First-principles data

compound; symmetry; system; theory; remark; result
Zr2CrIr2CuAl2; P-4m2, no. 115; neutral vacancy on the iridium sublattice (site 2 of 2), 32-atom host supercell; DFT (PBEsol); -; "density of states within about 0.4 eV of the Fermi level 0.537 states/eV per atom; spin polarisation near the Fermi level -27.18 %; net spin moment of the cell 6.63 μB; largest spin moment on one atom 2.662 μB"
D022 tantalum trialuminide; I4/mmm, no. 139; aluminum-site titanium (site 1 of 2), Ti doping level: 6.67%; DFT (PBEsol); -; density of states within about 0.4 eV of the Fermi level 0.289 states/eV per atom
Nb6SeS3; Amm2, no. 38; -; MS-B86bl; -; density of states within about 0.4 eV of the Fermi level 0.524 states/eV per atom
Ti4CrPd3; P4/mmm, no. 123; neutral vacancy on the chromium sublattice, 32-atom host supercell; DFT (PBEsol); -; density of states within about 0.4 eV of the Fermi level 1.169 states/eV per atom
HfTi2Ni2Si3; Pm, no. 6; neutral hafnium-on-nickel antisite defect (3-fold site), 32-atom host supercell; WC; -; density of states within about 0.4 eV of the Fermi level 0.722 states/eV per atom
Zr2Ni12Si7; P-3, no. 147; silicon-site arsenic (6-fold site), 1 out of 14; HSEsol; -; density of states within about 0.4 eV of the Fermi level 0.350 states/eV per atom
La3Pt2In3; P-62m, no. 189; -; r2SCAN meta-GGA; -; density of states within about 0.4 eV of the Fermi level 0.597 states/eV per atom
Y2Sc4Ge3O2; I4/mmm; neutral O vacancy, 33-atom cell; r2SCAN meta-GGA; -; density of states within about 0.4 eV of the Fermi level 0.547 states/eV per atom
MgAg6Al; P-6m2, no. 187; neutral vacancy on the silver sublattice (site 1 of 2), 24-atom host supercell; r2SCAN meta-GGA; doubtful; density of states within about 0.4 eV of the Fermi level 0.308 states/eV per atom
Ti3B4; Immm, no. 71; titanium-site iron (12-fold site), Fe doping level: 16.7%; r2SCAN meta-GGA; -; "density of states within about 0.4 eV of the Fermi level 0.385 states/eV per atom; spin polarisation near the Fermi level 5.34 %; net spin moment of the cell 2.902 μB; largest spin moment on one atom 2.834 μB"
AuCu3-type YbPd3; -; -; DFT-LDA; -; density of states within about 0.4 eV of the Fermi level 0.786 states/eV per atom
AlB2-type zirconium boride; -; zirconium-site cobalt, 1 out of 8; HSE06 hybrid DFT; -; "density of states within about 0.4 eV of the Fermi level 0.129 states/eV per atom; spin polarisation near the Fermi level -16.95 %; net spin moment of the cell 2.964 μB; largest spin moment on one atom 2.357 μB"
Cu4Zn3; C2/m, no. 12; -; SG4; -; density of states within about 0.4 eV of the Fermi level 0.270 states/eV per atom
Hf2Nb3C5; C2/m; Zr substituting for Nb (site 2 of 2), 1 in 9; DFT (PBEsol); -; density of states within about 0.4 eV of the Fermi level 0.290 states/eV per atom
Nb2NiSi2; Immm, no. 71; niobium-site vanadium, V doping level: 25%; HSE06 hybrid DFT; -; density of states within about 0.4 eV of the Fermi level 0.250 states/eV per atom
Nb3Se4; P63/m; Rh substituting for Nb, 8.33% Rh; DFT (PBEsol); -; density of states within about 0.4 eV of the Fermi level 0.437 states/eV per atom
YZrGe; I4/mmm, no. 139; germanium-site arsenic, 1 out of 10; AM05; -; density of states within about 0.4 eV of the Fermi level 1.023 states/eV per atom
Ta4Ir5Zn; P4/mmm, no. 123; neutral iridium-on-tantalum antisite defect (site 2 of 2), 40-atom host supercell; DFT (PBEsol); -; density of states within about 0.4 eV of the Fermi level 0.678 states/eV per atom
Y3Ag2Al7; C2/m, no. 12; aluminum-site tin (6-fold site), 1 out of 21; DFT (PBEsol); -; density of states within about 0.4 eV of the Fermi level 0.347 states/eV per atom
ScRh2Ni; P4/mmm, no. 123; rhodium-site iridium, 1 out of 16; DFT (PBEsol); -; density of states within about 0.4 eV of the Fermi level 1.058 states/eV per atom
ScPtGa; P-6m2, no. 187; -; HSE06 hybrid DFT; -; density of states within about 0.4 eV of the Fermi level 0.424 states/eV per atom
In6Ga; C2/m; -; MS-PBEl; -; density of states within about 0.4 eV of the Fermi level 0.446 states/eV per atom
Rh2PdZn3; P4/mmm; -; vdW-DF-C09; -; density of states within about 0.4 eV of the Fermi level 0.536 states/eV per atom
Nb3Mo5; Im-3m, no. 229; -; r²SCAN+SOC; -; density of states within about 0.4 eV of the Fermi level 0.547 states/eV per atom